DFT results

When CuP4N7 [Pmn21] is calculated with DFT-r2SCAN, the ∂E$_g$/∂p is 33.1 meV/GPa, the calculated change in band gap per unit volumetric strain is -4.48 eV and the K is 135 GPa.
When V$_2$B [I4/mcm, no. 140] is calculated with DFT-r2SCAN, the B–B nearest-neighbor distance is 2.20 angstrom and the NN V–B separation is 2.27 angstrom.
When Ca$_3$CuAg [P2$_1$/m, no. 11] is calculated with DFT-r2SCAN, the ε$_1$ at 633 nm is -11 and the ε″(633 nm) is 7.2.
When LaCoNi$_2$ [R$\bar{3}$m, no. 166] is calculated with DFT-r2SCAN, the formation energy from the elements is -0.17 eV/atom.
We ran r2SCAN+rVV10 on C$_{16}$H$_{12}$O$_2$S$_9$ [P$\bar{1}$, no. 2] and found that its S 3p orbital occupancy per atom is 3.8 and its occupied S 3p band centre relative to the VBM is -4.79 eV.
We ran DFT-HSE06 on Mn2TeSe2 [Immm] and found that its calculated energy gap for one spin direction is 1.90 eV.
When LaIr2Zn2B [P4/mmm] is calculated with DFT-r2SCAN, the imaginary part of the interband dielectric function at 0.5 eV is 39, the imaginary part of the interband dielectric function at 0.75 eV is 37, the imaginary part of the interband dielectric function at 1 eV is 24, the imaginary part of the interband dielectric function at 1.25 eV is 28, the imaginary part of the interband dielectric function at 1.5 eV is 16 and the imaginary part of the interband dielectric function at 2 eV is 15.
We ran DFT-r2SCAN on Na$_3$CaB$_5$O$_{10}$ [P$\bar{1}$, no. 2] and found that its average Bader charge of Na is 0.90 e, its average Bader charge of Ca is 1.64 e, its average Bader charge of B is 2.41 e and its average Bader charge of O is -1.64 e.
We ran DFT-r2SCAN on Sc$_3$Cu$_2$Si$_4$ [C2/m, no. 12] and found that its cell volume per atom is 15.9 Å^3/atom.
When BaMg$_2$Zn$_9$ [R$\bar{3}$m, no. 166] is calculated with DFT-r2SCAN, the average Bader charge of Ba is 1.05 e, the average Bader charge of Mg is 1.53 e and the average Bader charge of Zn is -0.46 e.
When Sr$_2$AgRuO$_6$ [R3, no. 146] is calculated with DFT-r2SCAN, the net magnetization is 0.10 μB per atom.
We ran DFT-r2SCAN on Nb$_5$RhIr$_4$ [P4/mmm, no. 123] and found that its Bader volume averaged over Nb sites is 12.9 Å^3, its Bader volume averaged over Rh sites is 17.8 Å^3 and its Bader volume averaged over Ir sites is 19.0 Å^3.
We ran DFT-r2SCAN on Ga2Sn [Fd-3m] and found that its L* value is 97, its a* (CIELAB colour) is 0.00, its color parameter b* is 0.00 and its C*$_{ab}$ is 0.00.
When K3YSi2O7 [P63/mmc] is calculated with DFT-r2SCAN, the density is 3.05 g/cm3.
When La$_2$CuGe [P2$_1$/m, no. 11] is calculated with DFT-r2SCAN, the cell volume per atom is 26.4 Å^3/atom.
We ran r2SCAN+rVV10 on Ba$_8$Sb$_5$Te [I$\bar{4}$, no. 82] and found that its incompressibility is 31 GPa.
When C$_{15}$H$_{15}$FN$_4$O$_2$S$_2$ [P$\bar{1}$, no. 2] is calculated with r2SCAN+rVV10, the cell volume per atom is 10.1 Å^3/atom.
When NaInSiS$_4$ [Cmcm, no. 63] is calculated with DFT-r2SCAN, the calculated band gap E$_g$ is 1.93 eV.
We ran DFT-r2SCAN on BiGaZrO5 [C2/c] and found that its electron effective mass at 3° from [101] is 0.57 m_0, its electron effective mass at 2° from [10$\bar{1}$] is 1.6 m_0 and its effective electron mass in the b direction is 2.1 m_0.
We ran r2SCAN+SOC on Y$_3$Ag$_3$TiSe$_8$ [R$\bar{3}$m, no. 166] and found that its energy separation of the spin-split valence bands is 0.00 meV, its valence-band spin-splitting constant is 0.00 eV Å, its CB spin splitting is 0.00 meV and its spin-splitting coefficient α for conduction electrons is 0.00 eV Å.
We ran DFT-r2SCAN on ZrTa$_4$Mn$_5$ [P4/mmm, no. 123] and found that its (ρλ)_max (worst transport axis) is 21.6 ×10⁻¹⁶ Ω m².
We ran DFT-r2SCAN on Y2Zn3In3 [Pmmm] (remark: metallic, and in good metals electrons carry most of the heat) and found that its K/G is 1.55, its longitudinal wave velocity is 4.28 km s⁻¹, its transverse acoustic velocity is 2.52 km s⁻¹, its average sound velocity is 2.79 km s⁻¹, its θ$_D$ is 299 K and its κ$_{min}$ is 0.67 W m-1 K-1.
When Pb(SCN)2 [C2/c] is calculated with r2SCAN+rVV10, the formation energy relative to the convex hull is 250 meV/atom, the E$_{coh}$ per atom is 4.85 eV/atom, the density is 4.18 g/cm3 and the ΔH$_f$ (incl. SOC) is 0.090 eV/atom. Measurements on it find a density of 3.82 g/cm³ (monoclinic) and a formation enthalpy of 115.06 kJ/mol.
When C14H15BrO [P21] is calculated with r2SCAN+rVV10, the calculated band gap E$_g$ is 3.18 eV.